Simulation summary

intermetallic MgScZnIn (F-43m) | PET-OMat-S (machine-learned potential) (remark: without LO-TO splitting) | highest-frequency Γ mode without LO–TO splitting: 201 cm^-1
TiPdAl (P63/mmc) | EAM (force field) (remark: without LO-TO splitting) | highest-frequency Γ mode without LO–TO splitting: 289 cm^-1
SrIr2As2 (I4/mmm) | DFT (PBEsol) (remark: without LO-TO splitting) | highest-frequency Γ mode without LO–TO splitting: 264 cm^-1
intermetallic Ti2VFe (P4/mmm) | SevenNet-l3i5 (machine-learned potential) (remark: without LO-TO splitting) | highest-frequency Γ mode without LO–TO splitting: 259 cm^-1